Formula & Symmetry & Functional & Drude plasma frequency [eV] & Fermi velocity v$_{F}$ (rms) [×10⁵ m/s] & ρ·λ [×10⁻¹⁶ Ω m²] & Lowest free-carrier plasma energy [eV] & Maximum plasma frequency [eV] & Resistivity × MFP along the best axis [×10⁻¹⁶ Ω m²] \\
\hline
CrTi$_{2}$S$_{4}$ & C2/m & r²SCAN & 2.05 & 3.03 & 37.9 & 1.24 & 2.71 & 23.4 \\
Pd5Si3 & C2/c & r²SCAN & 3.67 & 5.37 & 21.1 & 3.00 & 4.24 & 16.6 \\
Ti5S8 & Pm & r²SCAN+rVV10 & 1.57 & 1.98 & 43.5 & 0.32 & 1.97 & 29.5 \\
CaAl$_{12}$ & I4/mmm & r²SCAN & 7.38 & 9.53 & 9.11 & 7.28 & 7.58 & 8.68 \\
Ba3Pt2 & R-3m & r²SCAN+rVV10 & 2.54 & 5.29 & 40.7 & 2.51 & 2.56 & 40.6 \\
Zr$_{3}$ZnAl & Cmcm & r²SCAN & 2.62 & 2.84 & 24.5 & 1.47 & 3.12 & 18.2 \\
ScNiIn & P$\bar{6}$2m & r²SCAN & 3.69 & 3.30 & 13.5 & 3.01 & 4.77 & 7.65 \\
ordered Ta$_{0.5}$Nb$_{0.5}$Mo$_{3}$ & P4/mmm & r²SCAN & 7.01 & 7.48 & 8.27 & 6.96 & 7.11 & 8.09 \\